Crystal; System; Method; Remark; Principal ⁸⁹Y hyperfine value (smallest in size) [MHz]; Principal ⁸⁹Y hyperfine value (middle in size) [MHz]; Principal ⁸⁹Y hyperfine value (largest in size) [MHz]
cubic yttrium oxide; F–vacancy complex (F_O–V_O), charge 0, spin 1/2, about C1 symmetry, nucleus: Y with 5 O at 2.21 to 2.36 Å, 3.88 Å from the atom with the most spin; HSE06; "hardly checked against measurements for such a metal; the orbital term is left out, and may be large; the isotropic part lacks core polarization"; 6.20; 14.0; 16.0